Calculated properties

Compound  System  Method  Remark  Initial-state W 4f binding-energy shift (relative to the mean line inside the electrode) [eV]
metal-insulator-metal structure with W(110) electrodes and an amorphous Al2O3 dielectric  model's only W atom bonded to eight W and two O in the electrode in a stack  PBEsol on r2SCAN geometries  atoms' shifts narrowly missed their lab check; one small model of the interface; the stack has a lower, rebuilt form  0.36